Calculated properties

We ran r²SCAN on the Ti-Ta-Rh-Au compound TiTaRhAu [P4mm] and found that its DOS at the Fermi level is 0.48 per eV per atom.
We ran r²SCAN on the Sc-Ni-Ga compound ScNiGa3 [Pnma] and found that its interband ε2 at 3 eV is 17 and its interband ε2 at 5 eV is 11.
We ran HSE06 on CsF2 [I4/mmm] and found that its largest unsigned sphere-projected magnetic moment among fluorine sites is 0.48 μB.
When Mn2 O4 Sr2 Te1 [Pnma] is calculated with r²SCAN, the manganese 3d occupation number per atom is 5.1, the centre of gravity of the occupied Mn 3d states with respect to the top of the valence band is -3.45 eV, the oxygen 2p occupation number per atom is 5.1, the centre of gravity of the occupied O 2p states with respect to the top of the valence band is -3.97 eV, the tellurium 5s occupation number per atom is 1.8 and the centre of gravity of the occupied Te 5s states with respect to the top of the valence band is -10.60 eV.